Simulation summary

trigonal SnGe2Se2Te (P3m1); BEEF-vdW; calculated widest DOS gap near the Fermi level E_F 0.387 eV; calculated energy separation between the highest filled and lowest empty states 0.387 eV
alpha-quartz SiO2 (P3221), Pd substituting for Si, 1 in 18; vdW-DF-cx; calculated widest DOS gap near the Fermi level E_F 3.621 eV; calculated energy separation between the highest filled and lowest empty states 0.606 eV [experiment: undoped SiO2 (quartz, P3121): band gap 9.0 eV (approximate)]
monoclinic KCu2TaSe4 (Pm), neutral interstitial O, 32-atom cell; HSE; calculated widest DOS gap near the Fermi level E_F 2.436 eV; calculated energy separation between the highest filled and lowest empty states 2.436 eV
trigonal Ti2SnO6 (P-31m), In at the Ti position, 1 in 6; HSE; calculated widest DOS gap near the Fermi level E_F 3.251 eV; calculated energy separation between the highest filled and lowest empty states 0.000 eV; total spin magnetic moment of the cell 1 μB; largest single-site spin moment (m_max) 0.099 μB
Ba2CdPoO6 (Fm-3m); revM06 (remark: doubtful); calculated widest DOS gap near the Fermi level E_F 2.645 eV
wurtz-kesterite Li2ZnGeSe4, Na at the Li position (site 1 of 2), 1 in 8; HSE; calculated widest DOS gap near the Fermi level E_F 2.943 eV; calculated energy separation between the highest filled and lowest empty states 2.943 eV [experiment: undoped Li2ZnGeSe4 (monoclinic, Pc): band gap 2.5 eV (approximate value)]
orthorhombic MoI3 (Pmmn), neutral interstitial Mo, 32-atom cell; DD-r2SCANH; calculated widest DOS gap near the Fermi level E_F 1.918 eV; calculated energy separation between the highest filled and lowest empty states 1.918 eV; total spin magnetic moment of the cell 0.000 μB; largest single-site spin moment (m_max) 2.401 μB
ilmenite CdSnO3 (R-3), In substituting for Cd, 1 in 8; HSE; calculated widest DOS gap near the Fermi level E_F 2.433 eV; calculated energy separation between the highest filled and lowest empty states 0.000 eV [experiment: undoped CdSnO3 (ilmenite, R-3): band gap 3.07 eV]